Calculated properties

CdCo₈MgB₈ (space group #11)
functional: r2SCAN
net magnetization: 0.00 μB/atom

Ca7MoO7 (space group P4/nmm)
functional: r2SCAN
volume: 14.0 Å³ per atom

Ag9Au17Te (space group Imm2)
functional: r2SCAN
net magnetization: 0.00 μB/atom

SrLaO₄ (space group #8), neutral vacant Sr site
functional: r2SCAN
ΔM_tot per vacancy: 0.00 μ_B

TlBiS2 (space group Fd-3m)
functional: r2SCAN
E_form: -0.47 eV atom⁻¹

BeGeSi₅N₈ (space group #6)
functional: r2SCAN
net magnetization: 0.00 μB/atom

Pb₄Zr₃TiO₁₂ (PZT 75/25) (space group #6), (021) slab
functional: r2SCAN
specific surface energy: 0.99 J m-2

AgSr₂Li₃Te₄ (space group #164)
functional: r2SCAN+rVV10
E_form: -1.35 eV atom⁻¹

MnSbS₂Br (space group #12)
functional: r2SCAN+U+rVV10
shear modulus: 26 GPa
Young's modulus: 65 GPa

KNa2AuO2 (space group Ibam), (001) surface
functional: r2SCAN
specific surface energy: 0.46 J m-2

Be₄Mg₃Te₇ (space group #5)
functional: r2SCAN+rVV10
K0: 50 GPa

NaBiS₂ (sodium bismuth sulfide) (space group #15)
functional: r2SCAN
crystallographic density Dx: 5.07 g/cm3
energy above the lowest-energy combination of other phases: 20 meV per atom

Ta₄S (space group #129)
functional: r2SCAN+D4
E_form: -0.42 eV atom⁻¹

NH₄In₄I₅ (space group #81)
functional: r2SCAN
shear modulus: 5 GPa
Young's modulus: 14 GPa

Rb2Ba2Ca3H12 (space group R-3), (01-15) surface
functional: r2SCAN
specific surface energy: 0.44 J m-2

Cd₂Ca₆As₂S₅ (space group #65), neutral vacant S site
functional: r2SCAN
ΔM_tot per vacancy: 0.00 μ_B